Computed values

Pr2Cu2O5 (space group Pbam)
functional: r²SCAN+U
shear elastic modulus: 54 GPa
elastic modulus: 141 GPa

Au3ReTa2 (space group #123)
functional: DFT-r2SCAN
shear elastic modulus: 53 GPa
elastic modulus: 148 GPa

CaCo2Sb2O8 (space group Cmc21)
functional: r²SCAN+U
shear elastic modulus: 50 GPa
elastic modulus: 131 GPa

NiPd3O4 (space group Pnnm)
functional: r²SCAN+U
shear elastic modulus: 43 GPa
elastic modulus: 120 GPa